compound, system, method, remark, result
"rearranged amorphous InGaZnO₄ with OH, then modified by adding 6.9 HCl per nm²", "recoil ejection of ZnCl2 from the surface, COM kick to ZnCl₂ along the outward normal, 2 Zn-Cl bonds to slab, group's Zn at depth 2.13 Å from topmost atom, A_cell = 1.16 nm², T = 0 K", HSE06 on r2SCAN geometries, not checked against measurements; a learned potential made the glass, frozen-atom removal energy (to take neutral ZnCl2 far away with every atom frozen) 2.83 eV
"monolayer of MoS2, then modified (S replaced by 2 O: 5.7 per nm²)", "recoil ejection of Mo from the surface, 0 K, 1.40 nm² cell, Mo kicked outward along the normal, 3 Mo-S and 3 Mo-O bonds to the surface, 3.67 Å below the topmost atom", HSE06 on r2SCAN geometries, not checked against measurements, frozen-atom removal energy (to take neutral Mo far away with every atom frozen) 13.28 eV
clean Cu(110) + 1.4 H/nm², "recoil ejection of CuH from the surface, kick along the outward normal to the group CuH as a whole with ligands that it shared with its neighbours, which has 7 Cu-Cu and 2 H-Cu bonds to the surface and whose Cu lies 0.51 Å below the highest atom, 0.72 nm² cell at 0 K", r²SCAN, this method missed its lab check on differences between elements' cohesive energies, frozen-atom removal energy (to take neutral CuH far away with every atom frozen) 4.29 eV
"initially bare Ge(100), with buckled dimers (p(2×2)), then modified (added O: 1.6 per nm²)", "recoil ejection of GeO from the surface, kick along the outward normal to the group GeO as a whole with ligands that it shared with its neighbours, which has 3 Ge-Ge, 1 Ge-O and 1 O-Ge bonds to the surface and whose Ge lies 0.82 Å below the highest atom, 1.28 nm² cell at 0 K", r²SCAN, this method missed its lab check on differences between elements' cohesive energies, frozen-atom removal energy (to take neutral GeO far away with every atom frozen) 5.37 eV
"(110) surface of GaAs, initially bare, with 1.5 chlorine atoms added per square nanometer", "recoil ejection of Cl from the surface, outermost Cl atom with 1 Cl-Ga bond to the surface, recoil along the outward surface normal, 1.35 nm² cell, 0 K", RPBE on r2SCAN geometries, not checked against measurements, frozen-atom removal energy (to take neutral Cl far away with every atom frozen) 3.74 eV
"Si(110), with one H on each top Si atom, then modified (added HCl: 4.8 per nm²)", "recoil ejection of SiHCl2 from the surface, kick along the outward normal to the group SiHCl2 as a whole, which has 1 Si-Si bond to the surface and whose Si lies 1.91 Å below the highest atom, 1.25 nm² cell at 0 K", PBEsol on r2SCAN geometries, the same calculation in r2SCAN missed its lab check on differences between elements' cohesive energies, frozen-atom removal energy (to take neutral SiHCl2 far away with every atom frozen) 2.98 eV
"initially bare cubic TaN(100), then modified (added Cl: 2.6 per nm²)", "recoil ejection of Cl from the surface, outermost Cl atom with 1 Cl-Ta bond to the surface, recoil along the outward surface normal, 0.77 nm² cell, 0 K", r2SCAN+rVV10 on r2SCAN geometries, not checked against measurements, frozen-atom removal energy (to take neutral Cl far away with every atom frozen) 4.74 eV
clean Ru(0001) + 4.0 F/nm², "recoil ejection of F from the surface, F bonded to 3 Ru atoms of the slab and 0.01 Å lower than the highest atom, initial velocity along the outward normal, 0.76 nm² supercell, T = 0 K", r²SCAN, this method missed its lab check on differences between elements' cohesive energies, frozen-atom removal energy (to take neutral F far away with every atom frozen) 4.14 eV
"amorphous HfO2 with 6.7 OH per nm², then modified (added HCl: 0.8 per nm²)", "recoil ejection of H2O from the surface, COM kick to H₂O along the outward normal, 1 O-Hf bond to slab, group's O at depth 0.73 Å from topmost atom, A_cell = 1.19 nm², T = 0 K", PBEsol on r2SCAN geometries, not checked against measurements; a learned potential made the glass, frozen-atom removal energy (to take neutral H2O far away with every atom frozen) 2.20 eV
amorphous SiO₂ with surface densities of 2.1 OSi(CH3)3 per nm² and 2.1 OH per nm², "recoil ejection of H from the surface, momentum imparted along the outward normal to H lying 3.80 Å below the uppermost atom and held to the surface by 1 H-O bond, 1.45 nm² surface cell at 0 K", RPBE on r2SCAN geometries, not checked against measurements; a learned potential made the glass, frozen-atom removal energy (to take neutral H far away with every atom frozen) 5.24 eV
"initially bare Al(110), then modified (added O: 17.8 per nm²)", "recoil ejection of O from the surface, kick along the outward normal to the O atom, which has 2 O-Al bonds to the surface and is outermost, 0.90 nm² cell at 0 K", r²SCAN, this method missed its lab check on differences between elements' cohesive energies, frozen-atom removal energy (to take neutral O far away with every atom frozen) 9.03 eV
"MgO(100), initially bare, with O swapped for 2 F at 2.8 nm⁻²", "recoil ejection of F from the surface, F bonded to 4 Mg atoms of the slab and 2.01 Å lower than the highest atom, initial velocity along the outward normal, 1.41 nm² supercell, T = 0 K", r²SCAN, not checked against measurements, frozen-atom removal energy (to take neutral F far away with every atom frozen) 7.74 eV
"initially bare Mo(110), then modified (added H: 3.6 per nm²)", "recoil ejection of MoH from the surface, kick along the outward normal to the group MoH as a whole with ligands that it shared with its neighbours, which has 10 Mo-Mo and 2 H-Mo bonds to the surface and whose Mo lies 1.07 Å below the highest atom, 0.84 nm² cell at 0 K", r²SCAN, this method missed its lab check on differences between elements' cohesive energies, frozen-atom removal energy (to take neutral MoH far away with every atom frozen) 8.60 eV
"TiN(100), initially bare, with N swapped for 3 Cl at 5.6 nm⁻²", "recoil ejection of TiCl3 from the surface, COM kick to TiCl₃ along the outward normal, 2 Ti-Cl bonds to slab, group's Ti at depth 1.39 Å from topmost atom, A_cell = 0.71 nm², T = 0 K", r²SCAN, not checked against measurements, frozen-atom removal energy (to take neutral TiCl3 far away with every atom frozen) 2.80 eV
bare (110) surface of rutile TiO₂, "recoil ejection of O from the surface, O bonded to 3 Ti atoms of the slab and 1.11 Å lower than the highest atom, initial velocity along the outward normal, 1.15 nm² supercell, T = 0 K", HSE06 on r2SCAN geometries, not checked against measurements, frozen-atom removal energy (to take neutral O far away with every atom frozen) 8.67 eV
"initially bare β-Si3N4(10-10), then modified (added HF: 0.8 per nm²)", "recoil ejection of NH from the surface, COM kick to NH along the outward normal, 2 N-Si bonds to slab, group's N at depth 2.06 Å from topmost atom, A_cell = 1.32 nm², T = 0 K", PBEsol on r2SCAN geometries, not checked against measurements, frozen-atom removal energy (to take neutral NH far away with every atom frozen) 7.31 eV
clean W(110) + 10.6 H/nm², "recoil ejection of W from the surface, θ = 0° kick along the outward normal to W, anchored by 10 W-W and 3 W-H bonds, 1.06 Å below the highest atom, 0.85 nm² cell, 0 K", PBEsol on r2SCAN geometries, the same calculation in r2SCAN missed its lab check on differences between elements' cohesive energies; the free atom's calculated spin isn't the real one's, frozen-atom removal energy (to take neutral W far away with every atom frozen) 11.65 eV
"Si₀.₅Ge₀.₅(100)(2×1) with one H at each end of every dimer, after taking up 3.3 × 10¹⁴ HCl/cm²", "recoil ejection of H from the surface, momentum imparted along the outward normal to H lying 2.10 Å below the uppermost atom and held to the surface by 1 H-Ge bond, 1.22 nm² surface cell at 0 K", r²SCAN, not checked against measurements, frozen-atom removal energy (to take neutral H far away with every atom frozen) 3.18 eV
"rearranged form of fluorinated β-Ga2O3(010), with terminal F and bridging F", "recoil ejection of F from the surface, kicked atom F, the highest in the slab, with 1 F-Ga bond to the surface, launched at 25° to the outward surface normal, azimuth random among open directions, cell area 1.37 nm², 0 K", RPBE on r2SCAN geometries, not checked against measurements, frozen-atom removal energy (to take neutral F far away with every atom frozen) 4.95 eV
bare rutile GeO2(110), "recoil ejection of Ge from the surface, kick along the outward normal to the Ge atom, which has 5 Ge-O bonds to the surface and lies 1.48 Å below the highest atom, 1.07 nm² cell at 0 K", RPBE on r2SCAN geometries, not checked against measurements, frozen-atom removal energy (to take neutral Ge far away with every atom frozen) 12.63 eV
"4H-SiC(0001), with one OH on each top Si atom", "recoil ejection of H from the surface, outermost H atom with 1 H-O bond to the surface, recoil along the outward surface normal, 0.98 nm² cell, 0 K", r2SCAN+rVV10 on r2SCAN geometries, not checked against measurements, frozen-atom removal energy (to take neutral H far away with every atom frozen) 5.37 eV
clean In₀.₅Ga₀.₅As(110), "recoil ejection of In from the surface, kick 25° from the outward normal at a random open azimuth to the In atom with 3 In-As bonds to the surface, 0.71 Å below the highest atom, 1.46 nm² cell at 0 K", HSE06 on r2SCAN geometries, not checked against measurements, frozen-atom removal energy (to take neutral In far away with every atom frozen) 5.30 eV
GaN(0001) with an F to top-Ga ratio of 3:4, "recoil ejection of F from the surface, outermost F atom with 1 F-Ga bond to the surface, recoil along the outward surface normal, 1.05 nm² cell, 0 K", HSE06 on r2SCAN geometries, not checked against measurements, frozen-atom removal energy (to take neutral F far away with every atom frozen) 5.50 eV
"rearranged amorphous Al₂O₃ with OH, then modified by adding 0.9 HF per nm²", "recoil ejection of F from the surface, momentum imparted along the outward normal to F lying 0.72 Å below the uppermost atom and held to the surface by 1 F-Al bond, 1.11 nm² surface cell at 0 K", RPBE on r2SCAN geometries, not checked against measurements; a learned potential made the glass, frozen-atom removal energy (to take neutral F far away with every atom frozen) 6.86 eV